VZrAs2 (space group P63mc, #186)
functional: r²SCAN+D3(BJ)
remark: not the ground state
volume: 19 Å³/atom

SnMn2CuO6 (space group R3, #146)
functional: DFT (PBEsol)
density of states within about 0.2 eV of the Fermi level: 0.303 states/eV per atom
spin polarisation near the Fermi level: 98.34 %
largest spin moment on one atom: 3.202 μB